We ran PBE+D3(BJ) on a 2D slab of MoSeTe (R3m) (1 ML) and found that its calculated bandgap is 1.36 eV.
When TaNbWP₃ (Amm2) is calculated with PBE, the calculated bandgap is 0.00 eV.